DFT results

When Tl$_{2}$NiPt$_{3}$Se$_{6}$ in No. 164 is calculated with r2SCAN shifted to the HSE06 gap, the ordinary-ray index of refraction at a wavelength of 589 nm is 3.98 and the refractive index for 589 nm light polarised parallel to the c-axis is 3.92.
We ran r2SCAN+rVV10 shifted to the HSE06 gap on C22H14O3 in P-1 and found that its principal index of refraction at λ = 589 nm with vibration direction 12° from c is 1.81, its refractive index for 589 nm light polarised at an angle of 39° to the a-axis is 1.92 and its refractive index at 589 nm in a direction 23° from the b axis is 2.04.
When CaAc2H8 in Immm is calculated with r2SCAN shifted to the HSE06 gap, the refractive index at 589 nm for light polarized along a is 2.39, the n (E ∥ b, λ = 589 nm) is 2.31 and the refractive index for 589 nm light polarised parallel to the c-axis is 2.34.
We ran r2SCAN+rVV10 shifted to the HSE06 gap on Bi6SnTe10 in R-3m and found that its ordinary-ray index of refraction at a wavelength of 589 nm is 6.70 and its refractive index for 589 nm light polarised parallel to the c-axis is 6.84.
When Ba$_{2}$SrCo$_{2}$O$_{6}$ in No. 166 is calculated with r2SCAN+U shifted to the HSE06 gap, the ordinary-ray index of refraction at a wavelength of 589 nm is 2.05 and the refractive index for 589 nm light polarised parallel to the c-axis is 1.81.
We ran r2SCAN shifted to the HSE06 gap on RaCoIO$_{6}$ in No. 149 and found that its ordinary-ray index of refraction at a wavelength of 589 nm is 1.99 and its refractive index for 589 nm light polarised parallel to the c-axis is 1.87.
When Sr$_{2}$CoO$_{3}$Cl in No. 11 is calculated with r2SCAN+U shifted to the HSE06 gap, the refractive index at 589 nm for light polarized nearly perpendicular to the ab plane is 2.02, the n (E ∥ b, λ = 589 nm) is 2.12 and the refractive index for 589 nm light polarised at an angle of 6° to the a-axis is 2.21.
When TlSrTeBr in No. 160 is calculated with r2SCAN+rVV10 shifted to the HSE06 gap, the ordinary-ray index of refraction at a wavelength of 589 nm is 2.53 and the refractive index for 589 nm light polarised parallel to the c-axis is 2.49.
We ran r2SCAN+rVV10 shifted to the HSE06 gap on ordered Cs$_{0.5}$Rb$_{0.5}$Cl$_{3}$ in No. 10 and found that its principal index of refraction at λ = 589 nm with vibration direction 35° from c is 1.61, its refractive index at 589 nm in a direction 21° from the b axis is 1.62 and its refractive index for 589 nm light polarised at an angle of 43° to the a-axis is 2.71.
We ran r2SCAN+rVV10 shifted to the HSE06 gap on ZnIn$_{2}$Cl$_{2}$F$_{2}$ in No. 12 and found that its principal index of refraction at λ = 589 nm with vibration direction 23° from c is 2.17, its refractive index for 589 nm light polarised at an angle of 10° to the a-axis is 2.36 and its n (E ∥ b, λ = 589 nm) is 2.73.
We ran r2SCAN shifted to the HSE06 gap on Cu2CdGeTe2S2 in Fmm2 and found that its refractive index at 589 nm for light polarized along a is 3.16, its n (E ∥ b, λ = 589 nm) is 3.67 and its refractive index for 589 nm light polarised parallel to the c-axis is 3.91.
When GaCrSbO$_{6}$ in No. 102 is calculated with r2SCAN+U shifted to the HSE06 gap, the ordinary-ray index of refraction at a wavelength of 589 nm is 2.44 and the refractive index for 589 nm light polarised parallel to the c-axis is 2.50.